DFT results

Formula  Symmetry  Case  Functional  Result
cubic N4NbTi3  Pm-3m  -  PBEsol  average DOS within approximately ±0.2 eV of the Fermi level 0.422 states/eV per atom; Voigt–Reuss–Hill shear modulus 204.7 GPa; E_VRH 503.0 GPa; elastic stiffness coefficient c11 714.4 GPa; elastic stiffness coefficient c12 106.5 GPa; elastic stiffness coefficient c44 156.3 GPa
tetragonal NiRu2  I4/mmm  at the lattice parameters of Ru2Pt  vdW-DF-C09  average DOS within approximately ±0.2 eV of the Fermi level 1.329 states/eV per atom; avg. Fermi velocity vF 3.572 10⁵ m/s
cubic GaRe  P213  -  PBEsol  average DOS within approximately ±0.2 eV of the Fermi level 0.818 states/eV per atom
cubic GePdTe  F-43m  -  r2SCAN  average DOS within approximately ±0.2 eV of the Fermi level 0.160 states/eV per atom; avg. Fermi velocity vF 5.374 10⁵ m/s; direction-averaged ωp 2.268 eV; direction-averaged ρλ 58.96 10⁻¹⁶ Ω m²
In2AlNSb2  I-4m2  -  PBEsol  average DOS within approximately ±0.2 eV of the Fermi level 0.312 states/eV per atom
rhombohedral BiEr2Te  R-3m  at the lattice parameters of Y2BiTe  HSE06  average DOS within approximately ±0.2 eV of the Fermi level 0.412 states/eV per atom; spin polarisation near the Fermi level -11.75 %; largest single-site spin moment (m_max) 3.015 μB
trigonal CGe3Si2  P3m1  under biaxial strain of -1% in the (10-10) plane  SCAN  average DOS within approximately ±0.2 eV of the Fermi level 0.065 states/eV per atom
Sr2PtCu3  R-3m  on the lattice of Sr2PtPd3  WC  average DOS within approximately ±0.2 eV of the Fermi level 0.510 states/eV per atom
hexagonal HfSiTi  P-62m  -  r2SCAN  average DOS within approximately ±0.2 eV of the Fermi level 0.469 states/eV per atom
tetragonal Ag2PS4  I-42m  -  r2SCAN+D3(BJ)-ATM  average DOS within approximately ±0.2 eV of the Fermi level 0.431 states/eV per atom
rhombohedral NbP2Sc  R-3m  -  PBEsol  average DOS within approximately ±0.2 eV of the Fermi level 0.378 states/eV per atom; avg. Fermi velocity vF 4.836 10⁵ m/s; Voigt–Reuss–Hill shear modulus 84.38 GPa; E_VRH 211.1 GPa; elastic stiffness coefficient c11 251.1 GPa; elastic stiffness coefficient c12 69.85 GPa
MoWSi2C4  P3m1  -  SG4  average DOS within approximately ±0.2 eV of the Fermi level 0.433 states/eV per atom
rhombohedral BLu2  R-3m  at the lattice parameters of Gd2B  PBEsol  average DOS within approximately ±0.2 eV of the Fermi level 1.395 states/eV per atom; avg. Fermi velocity vF 1.800 10⁵ m/s
NbRh2Al3  P4/mmm  +2% biaxial strain in the (001) plane  OFR2  average DOS within approximately ±0.2 eV of the Fermi level 0.407 states/eV per atom; strain energy Es 9.110 meV/atom; average in-plane stress (σxx + σyy)/2 (tensile > 0) 5.268 GPa
AuAlS2  I4/mcm  -  HSE06  average DOS within approximately ±0.2 eV of the Fermi level 0.064 states/eV per atom
SrRuGa  P4/nmm  -  r2SCAN  average DOS within approximately ±0.2 eV of the Fermi level 0.600 states/eV per atom; direction-averaged ωp 3.177 eV; Drude plasma frequency for light polarized in the basal plane 3.505 eV; bare c-axis plasma frequency ωp,c 2.391 eV; direction-averaged ρλ 20.55 10⁻¹⁶ Ω m²; basal-plane ρλ 16.82 10⁻¹⁶ Ω m²